DFT results

compound	symmetry	system	functional	remark	formation energy E$_{f}$ [eV]
MnNiP	P$\bar{6}$2m, No. 189	neutral Mn on the Ni site, pure-element reservoirs, 27-atom supercell	LDA	doubtful: it includes the strain energy of another functional's geometry	-0.16